Simulation summary

huanzalaite (magnesium tungstate), strontium at the magnesium position, 25% Sr doping
functional: optB88-vdW
calculated largest gap near EF: 3.417 eV
calculated E_LUMO − E_HOMO: 3.417 eV
measured: undoped MgWO4 (wolframite, P2/c): band gap = 4.06 eV (direct, optical absorption)

monoclinic K2WO3S (C2/m), neutral oxygen vacancy (2-fold site), 28 atoms per supercell
functional: DFT-HSE06
calculated largest gap near EF: 2.749 eV
calculated E_LUMO − E_HOMO: 2.749 eV

InGa3Se3S, ultrathin sheet
functional: DFT-HSE06
calculated largest gap near EF: 2.693 eV
calculated E_LUMO − E_HOMO: 2.693 eV

monoclinic potassium perrhenate (C2/c), strontium at the potassium position, substitution level 1/4
functional: DFT (LDA)
calculated largest gap near EF: 3.761 eV
calculated E_LUMO − E_HOMO: 0.000 eV